According to optB88-vdW//r²SCAN+rVV10, the reaction [C6H17N2Si]* + Hf(MeCp)2Me(OMe) → Me* + [C6H17N2Si]Hf(MeCp)2(OMe)* (Hf(MeCp)2Me(OMe) = methoxo(methyl)bis(methylcyclopentadienyl)hafnium) at a full inhibitor layer of bis(dimethylamino)dimethylsilane (bound by SiMe2(NMe2)2 → SiC6H17N2* + ½ H2; 1.9 per nm²) on clean Ru(0001) (cell footprint 1.57 nm²) (remark: not checked against measurements) has a reaction energy (from the separated reactants to the adsorbed products) of 0.40 eV.